Simulation summary

ScMg$_{2}$ [P6$_{3}$/mmc, #194]; r2SCAN; crystallographic density D$_{x}$ 2.22 g/cc; formation energy ΔE$_{cp}$ relative to the most competing phases 40 meV per atom; atomisation energy per atom 2.48 eV atom⁻¹; N(E$_{F}$) 1.06 per eV per atom
titanium nitride fluoride [P4/nmm, #129]; r²SCAN+rVV10; crystallographic density D$_{x}$ 3.93 g/cc; formation energy ΔE$_{cp}$ relative to the most competing phases 36 meV per atom; atomisation energy per atom 6.07 eV atom⁻¹